Crystal	Space group	System	Functional	Remark	Result
Mn2Ir	Cmcm	-	r2SCAN meta-GGA	-	energy above the lowest-energy combination of other phases -9 meV/atom; total DOS at the Fermi energy 0.45 per eV per atom
La2NiInO6	P-1, #2	-	r²SCAN+U	-	E_f -2.6 eV per atom
SiAs2Se5	P-1, #2	-	r2SCAN meta-GGA	-	E_f -0.3 eV per atom
Rb7Mn2I11	Pc	-	r²SCAN+U+rVV10	-	E_f -1.4 eV per atom
MgBe2(CN2)3	P-3c1, #165	-	r2SCAN meta-GGA	-	magnetization M 0.0 μB per atom
Ni2Pd3Cu2Au	P-4m2, #115	-	r2SCAN meta-GGA	-	calculated density 11.78 g/cm^3; energy above the lowest-energy combination of other phases 62 meV/atom; cohesive energy E_c 4.13 eV per atom; total DOS at the Fermi energy 0.71 per eV per atom
MnIrAl	P4/mmm, #123	(112) slab	r2SCAN meta-GGA	-	E_surf 2.0 J/m2
Li3CaCuTe3	I-4m2	-	r²SCAN+rVV10	-	incompressibility 39 GPa
Ba3P4	Fdd2, #43	-	HSE06 hybrid DFT	-	calculated min. direct gap 1.11 eV
NaMn4FeW2O12	P1, #1	-	r²SCAN+U	-	atomic volume 11 Å^3/atom
CuInZrTe4	P3m1	-	r²SCAN+rVV10	-	atomic volume 31 Å^3/atom
KTaO3 (potassium metatantalate)	Pm-3m, #221	(310) slab	DFT (PBEsol)	-	E_surf 1.1 J/m2
SiPN3	P21, #4	-	r²SCAN+rVV10	-	E_f -0.9 eV per atom
Li8Mn3Ge4O15	P1, #1	-	r²SCAN+U	the magnetic order is undecided	magnetization M 0.2 μB per atom
Y2HfH7	P-3m1, #164	-	the RPA on the rivals' mixture (on r²SCAN's orbitals)	-	RPA energy relative to competing phases 42 meV/atom
NaBaTaReO6	F-43m	-	DFT (PBEsol)	-	calculated density 8.27 g/cm^3; energy above the lowest-energy combination of other phases 53 meV/atom; total DOS at the Fermi energy 0.11 per eV per atom
NiZrN2	P3m1, #156	-	r2SCAN meta-GGA	-	largest atom-resolved magnetic moment 0.46 Bohr magnetons; J_s 0.01 T; Fermi-level spin polarization magnitude 20 %
CeCo4Al	Cmmm	-	r2SCAN meta-GGA	-	calculated density 7.58 g/cm^3; energy above the lowest-energy combination of other phases 76 meV/atom; cohesive energy E_c 4.58 eV per atom; total DOS at the Fermi energy 1.06 per eV per atom
TaFe2As3	Pnma, #62	-	r²SCAN+rVV10	-	atomic volume 16 Å^3/atom
Mn2BeSi3	P4mm, #99	-	r2SCAN meta-GGA	-	E_f -0.3 eV per atom
BaCuFeF6	P21/c, #14	-	r²SCAN+U	-	calculated density 4.75 g/cm^3; energy above the lowest-energy combination of other phases 73 meV/atom
HfNi4As4	Pm, #6	-	r²SCAN+rVV10	-	E_f -0.4 eV per atom
Ti2VCoZnSi	P4/nmm, #129	-	r2SCAN meta-GGA	-	magnetization M 0.2 μB per atom
SrLaAl	Cmcm, #63	-	r2SCAN meta-GGA	-	E_f -0.2 eV per atom